crystal & theory & remark & single-path rate of place exchange between adatom and surface atom at 25 °C [s⁻¹] & single-path rate of place exchange between adatom and surface atom at 100 °C [s⁻¹] & single-path rate of place exchange between adatom and surface atom at 250 °C [s⁻¹] & single-path rate of place exchange between adatom and surface atom at 400 °C [s⁻¹] \\
\hline
lone Ti ad-atom on Al(110) & transition-state theory on PBEsol with r²SCAN+rVV10's prefactor & the same calculation in r2SCAN+rVV10 missed its lab check on barriers; the adatom is metastable, as it's lower once it enters or rearranges the surface; the prefactor is assumed, and may be tenfold off; only a scale, as the barrier is under 3 kT & 4.2e+11 & 7.3e+11 & 1.4e+12 & 2e+12 \\
a single Co adatom on Mo(110) with Au in a quarter of its top layer & transition-state theory on r²SCAN+rVV10 & not checked against measurements; functionals disagree on its spin; the added element's arrangement is assumed; the prefactor is assumed, and may be tenfold off & 1200 & 93000 & 1.3e+07 & 2e+08 \\
lone Ge ad-atom on Ag(111) & transition-state theory on r²SCAN+rVV10 & this method missed its lab check on barriers; the prefactor is assumed, and may be tenfold off & 0.32 & 120 & 99000 & 4.2e+06 \\
W/Cu(2 ML)/Ru(0001) (single adatom, pseudomorphic film) & transition-state theory on r²SCAN+rVV10 & not checked against measurements; the adatom is metastable, as it's lower once it enters or rearranges the surface; it's partly embedded in the top layer; functionals disagree on its spin; the added element's arrangement is assumed; the prefactor is assumed, and may be tenfold off & 5.6e+09 & 2.9e+10 & 2e+11 & 6.3e+11 \\
lone Ni ad-atom on Au(100) & transition-state theory on PBEsol with r²SCAN+rVV10's prefactor & the same calculation in r2SCAN+rVV10 missed its lab check on barriers; the prefactor is assumed, and may be tenfold off & 2.8e+08 & 2e+09 & 1.8e+10 & 6.2e+10 \\
a single Pb adatom on Fe(100) & transition-state theory on RPBE & the same calculation in r2SCAN+rVV10 missed its lab check on barriers; the prefactor is assumed, and may be tenfold off & 0.10 & 51 & 61000 & 3e+06 \\
a single W adatom on Ta(110) with Zr in a quarter of its top layer & transition-state theory on PBEsol with r²SCAN+rVV10's prefactor & not checked against measurements; the added element's arrangement is assumed; the prefactor is assumed, and may be tenfold off & 9e-25 & 2e-17 & 4.6e-09 & 0.00020 \\